{"formula": "α-cristobalite SiO2(101) with 4.9 single silanols per nm²", "case": "etch step (*CH2)(*O)2SiF + HCl(g) → (*O)2SiClF + *CH3 (HCl breaking the Si-C back bond; CH2 in place of one of the site's O neighbours), 1.63 nm² cell", "xc": "transition-state theory on ωB97M-V//r²SCAN+rVV10 with a CCSD(T) cluster correction", "remark": "r2SCAN+rVV10 missed its lab check on barriers", "log10 of the rate in s⁻¹ at which a free site reacts over the barrier with the gas at 1 Torr, 25 °C": -34.8, "log10 of the rate in s⁻¹ at which a free site reacts over the barrier with the gas at 1 Torr, 250 °C": -18.7, "log10 of the rate in s⁻¹ at which a free site reacts over the barrier with the gas at 1 Torr, 600 °C": -10.1, "log10 k (k in s⁻¹) at 25 °C, starting from the adsorbed state": -31.5, "log10 k (k in s⁻¹) at 250 °C, starting from the adsorbed state": -12.7, "log10 k (k in s⁻¹) at 600 °C, starting from the adsorbed state": -2.7}
{"formula": "Si(110) surface with each topmost Si atom bonded to one H atom", "case": "etch step (*Si)(*SiH)2SiH + CF2(g) → (*SiH)2SiH-CF2-*Si (CF2 inserting into the Si-Si back bond), simulation cell of 1.25 nm²", "xc": "transition-state theory on r²SCAN+rVV10", "remark": "this method missed its lab check on barriers", "log base 10 of the number of barrier crossings per second per open site from the gas at 25 °C and 1 Torr": -20.3, "log base 10 of the number of barrier crossings per second per open site from the gas at 250 °C and 1 Torr": -11.1, "log base 10 of the number of barrier crossings per second per open site from the gas at 600 °C and 1 Torr": -6.0, "log₁₀ of the surface reaction rate constant k (s⁻¹) from the adsorbed state at 25 °C": -12.6, "log₁₀ of the surface reaction rate constant k (s⁻¹) from the adsorbed state at 250 °C": -2.8}